DFT results

Crystal	Space group	Case	Functional	Remark	Result
TiCu2Al	P63/mmc	-	HSE06	-	density of states N(E) averaged over approximately E_F ± 0.2 eV 0.301 states/eV per atom
V	Pm3̄n	(0 0 1) surface, 4.1 Å thick film	r2SCAN	-	density of states N(E) averaged over approximately E_F ± 0.2 eV 1.733 states/eV per atom
Ag1 Al1 Mg6	I4/mmm	(1 0 0) surface, 4.5 Å thick film	HSE06	doubtful	density of states N(E) averaged over approximately E_F ± 0.2 eV 0.481 states/eV per atom
Au1 P1 Sr1	-	(100)-oriented slab, roughly 8 angstroms thick, using the ordered phase's crystallographic axes, outermost gold atoms replaced by mercury	r2SCAN	-	density of states N(E) averaged over approximately E_F ± 0.2 eV 0.438 states/eV per atom
In1 Mg1 Sc1 Zn1	F4̄3m	-	HSE06	-	density of states N(E) averaged over approximately E_F ± 0.2 eV 0.295 states/eV per atom; Fermi-surface average of v_F 6.679 10⁵ m/s
ordered ZrIn₀.₅Al₀.₅	Pmmm	(1 1 0) surface, 5.0 Å thick film	PBEsol	-	density of states N(E) averaged over approximately E_F ± 0.2 eV 1.313 states/eV per atom
Ga1 Pd1 Rh1 Zn1	-	(110)-oriented slab, with a thickness of about 8 Å	N12-SX	doubtful	density of states N(E) averaged over approximately E_F ± 0.2 eV 0.334 states/eV per atom
Ag1 Cu1 Mg4	I422	-	v2-sregTM	-	density of states N(E) averaged over approximately E_F ± 0.2 eV 0.334 states/eV per atom